Calculations on AlCu₂Ru in F-43m with r2SCAN+rVV10 yield a formation energy of -0.2 eV per atom.